Simulation summary

crystal & symmetry & theory & result \\
\hline
KPmSe$_2$ (potassium promethium selenide) & R$\bar{3}$m, #166 & r2SCAN+rVV10 & electron occupation of the 3p subshell per potassium atom 6.0; occupied K 3p band center relative to the valence band maximum -13.01 eV; electron occupation of the 5d subshell per promethium atom 1.8; electron occupation of the 4p subshell per selenium atom 4.9; occupied Se 4p band center relative to the valence band maximum -1.41 eV \\
La-Rh-Al compound LaRhAl$_2$ & Cmcm, #63 & DFT (r2SCAN) & electron occupation of the 5d subshell per lanthanum atom 2.1; E$_F$-referenced center of mass of the occupied La 5d partial DOS -2.56 eV; electron occupation of the 4f subshell per lanthanum atom 0.2; E$_F$-referenced center of mass of the occupied La 4f partial DOS -1.82 eV; electron occupation of the 4d subshell per rhodium atom 8.4; E$_F$-referenced center of mass of the occupied Rh 4d partial DOS -2.97 eV \\
Ba2Zn4SnGe3 & P-4m2 & DFT (r2SCAN) & electron occupation of the 5p subshell per barium atom 6.0; E$_F$-referenced center of mass of the occupied Ba 5p partial DOS -13.69 eV; electron occupation of the 3d subshell per zinc atom 10; E$_F$-referenced center of mass of the occupied Zn 3d partial DOS -7.59 eV; electron occupation of the 5s subshell per tin atom 1.7; E$_F$-referenced center of mass of the occupied Sn 5s partial DOS -7.34 eV \\
Ca4P2Te & Fd-3m & r2SCAN+rVV10 & electron occupation of the 3p subshell per phosphorus atom 5.0; occupied P 3p band center relative to the valence band maximum -0.66 eV; electron occupation of the 5s subshell per tellurium atom 1.8; occupied Te 5s band center relative to the valence band maximum -9.88 eV; electron occupation of the 5p subshell per tellurium atom 5.4; occupied Te 5p band center relative to the valence band maximum -1.43 eV \\
Hf-Mo-Ir compound Hf$_6$MoIr$_5$ & Cmmm, #65 & DFT (r2SCAN) & electron occupation of the 5d subshell per hafnium atom 2.9; E$_F$-referenced center of mass of the occupied Hf 5d partial DOS -3.51 eV; electron occupation of the 4d subshell per molybdenum atom 5.6; E$_F$-referenced center of mass of the occupied Mo 4d partial DOS -2.05 eV; electron occupation of the 5d subshell per iridium atom 7.9; E$_F$-referenced center of mass of the occupied Ir 5d partial DOS -3.73 eV \\
SnAg$_2$SrSe$_2$S$_2$ & C2, #5 & r2SCAN+rVV10 & electron occupation of the 4d subshell per silver atom 9.8; occupied Ag 4d band center relative to the valence band maximum -4.48 eV; electron occupation of the 5s subshell per tin atom 1.2; occupied Sn 5s band center relative to the valence band maximum -9.73 eV; electron occupation of the 5p subshell per tin atom 2.0; electron occupation of the 4p subshell per selenium atom 4.8 \\
RbPaWO6 & Imma & DFT (r2SCAN) & electron occupation of the 4p subshell per rubidium atom 6.0; occupied Rb 4p band center relative to the valence band maximum -9.62 eV; electron occupation of the 6d subshell per protactinium atom 1.6; occupied Pa 6d band center relative to the valence band maximum -3.02 eV; electron occupation of the 5f subshell per protactinium atom 1.5; occupied Pa 5f band center relative to the valence band maximum -1.78 eV \\
Ca-Pt-Ga compound Ca$_2$PtGa & R3m, #160 & r2SCAN+rVV10 & electron occupation of the 5d subshell per platinum atom 9.2; E$_F$-referenced center of mass of the occupied Pt 5d partial DOS -3.42 eV; electron occupation of the 4s subshell per gallium atom 1.5; E$_F$-referenced center of mass of the occupied Ga 4s partial DOS -6.56 eV; electron occupation of the 4p subshell per gallium atom 2.8; E$_F$-referenced center of mass of the occupied Ga 4p partial DOS -2.56 eV \\
Ca$_3$N$_4$ (calcium nitride) & C2/m, #12 & DFT (r2SCAN) & electron occupation of the 2p subshell per nitrogen atom 4.0; E$_F$-referenced center of mass of the occupied N 2p partial DOS -3.31 eV \\
Yb$_2$Cr$_2$C$_3$ (ytterbium chromium carbide) & C2/m, #12 & DFT (r2SCAN) & electron occupation of the 5d subshell per ytterbium atom 1.7; electron occupation of the 4f subshell per ytterbium atom 13.6; E$_F$-referenced center of mass of the occupied Yb 4f partial DOS -0.43 eV; electron occupation of the 3d subshell per chromium atom 5.0; E$_F$-referenced center of mass of the occupied Cr 3d partial DOS -2.89 eV; electron occupation of the 2p subshell per carbon atom 3.2 \\
Y$_6$PdGe$_2$ (yttrium palladium germanide) & P$\bar{6}$2m, #189 & DFT (r2SCAN) & electron occupation of the 4p subshell per germanium atom 3.3; E$_F$-referenced center of mass of the occupied Ge 4p partial DOS -1.94 eV \\
TaNb2In & Cmmm & DFT (r2SCAN) & electron occupation of the 5p subshell per indium atom 2.2; E$_F$-referenced center of mass of the occupied In 5p partial DOS -3.51 eV \\
Rh3PdIn4 & R-3m & DFT (r2SCAN) & electron occupation of the 4d subshell per rhodium atom 8.5; E$_F$-referenced center of mass of the occupied Rh 4d partial DOS -2.41 eV; electron occupation of the 4d subshell per palladium atom 9.4; E$_F$-referenced center of mass of the occupied Pd 4d partial DOS -3.52 eV; electron occupation of the 5s subshell per indium atom 0.9; E$_F$-referenced center of mass of the occupied In 5s partial DOS -6.96 eV \\
Na4U3MoN8 & R-3m & DFT (r2SCAN) & electron occupation of the 2p subshell per nitrogen atom 3.9; occupied N 2p band center relative to the valence band maximum -3.26 eV \\
Na$_2$KBS$_3$ & Pmmn, #59 & r2SCAN+rVV10 & electron occupation of the 3p subshell per potassium atom 6.0; occupied K 3p band center relative to the valence band maximum -13.71 eV; electron occupation of the 2p subshell per boron atom 2.3; electron occupation of the 3p subshell per sulfur atom 4.9; occupied S 3p band center relative to the valence band maximum -2.11 eV \\
Na$_2$Sn$_3$Te$_6$ (sodium tin telluride) & C2/m, #12 & r2SCAN+rVV10 & electron occupation of the 5s subshell per tin atom 1.6; E$_F$-referenced center of mass of the occupied Sn 5s partial DOS -7.10 eV; electron occupation of the 5p subshell per tin atom 2.1; electron occupation of the 5s subshell per tellurium atom 1.8; E$_F$-referenced center of mass of the occupied Te 5s partial DOS -11.07 eV; electron occupation of the 5p subshell per tellurium atom 4.5 \\
C$_{32}$H$_{32}$N$_2$O$_2$ & P$\bar{1}$, #2 & r2SCAN+rVV10 & electron occupation of the 2p subshell per nitrogen atom 3.5; occupied N 2p band center relative to the valence band maximum -4.30 eV \\
Hf-Cr compound HfCr$_2$ & Fd$\bar{3}$m, #227 & DFT (r2SCAN) & electron occupation of the 5d subshell per hafnium atom 3.1; E$_F$-referenced center of mass of the occupied Hf 5d partial DOS -1.63 eV; electron occupation of the 3d subshell per chromium atom 5.1; E$_F$-referenced center of mass of the occupied Cr 3d partial DOS -1.76 eV \\
Sc-V-Sn compound ScV$_6$Sn$_6$ & P6/mmm, #191 & DFT (r2SCAN) & electron occupation of the 3d subshell per scandium atom 2.0; E$_F$-referenced center of mass of the occupied Sc 3d partial DOS -1.67 eV; electron occupation of the 3d subshell per vanadium atom 4.0; E$_F$-referenced center of mass of the occupied V 3d partial DOS -1.53 eV; electron occupation of the 5s subshell per tin atom 1.4; E$_F$-referenced center of mass of the occupied Sn 5s partial DOS -7.79 eV \\
CsCaPuF6 & Imma & r2SCAN+U & electron occupation of the 5p subshell per cesium atom 6.0; occupied Cs 5p band center relative to the valence band maximum -9.33 eV; electron occupation of the 6d subshell per plutonium atom 0.9; occupied Pu 6d band center relative to the valence band maximum -5.93 eV; electron occupation of the 5f subshell per plutonium atom 5.2; occupied Pu 5f band center relative to the valence band maximum -0.65 eV \\
Cu$_5$AlSi (copper aluminum silicide) & Cmcm, #63 & DFT (r2SCAN) & electron occupation of the 3d subshell per copper atom 9.7; E$_F$-referenced center of mass of the occupied Cu 3d partial DOS -3.87 eV; electron occupation of the 3p subshell per aluminum atom 2.8; E$_F$-referenced center of mass of the occupied Al 3p partial DOS -4.06 eV; electron occupation of the 3p subshell per silicon atom 3.4; E$_F$-referenced center of mass of the occupied Si 3p partial DOS -4.71 eV \\
Mg-Ni-Rh compound Mg$_4$NiRh$_5$ & P4/mmm, #123 & DFT (r2SCAN) & electron occupation of the 3d subshell per nickel atom 8.6; E$_F$-referenced center of mass of the occupied Ni 3d partial DOS -2.38 eV; electron occupation of the 4d subshell per rhodium atom 8.7; E$_F$-referenced center of mass of the occupied Rh 4d partial DOS -1.99 eV \\
Eu$_2$H$_3$Cl & P$\bar{3}$m1, #164 & DFT (r2SCAN) & electron occupation of the 3p subshell per chlorine atom 5.3; occupied Cl 3p band center relative to the valence band maximum -7.17 eV \\
Bi$_3$La$_6$SbSe$_2$ & C2/m, #12 & r2SCAN+rVV10 & electron occupation of the 5d subshell per lanthanum atom 2.0; electron occupation of the 4f subshell per lanthanum atom 0.2; E$_F$-referenced center of mass of the occupied La 4f partial DOS -1.92 eV; electron occupation of the 6s subshell per bismuth atom 1.6; E$_F$-referenced center of mass of the occupied Bi 6s partial DOS -10.77 eV; electron occupation of the 6p subshell per bismuth atom 3.7 \\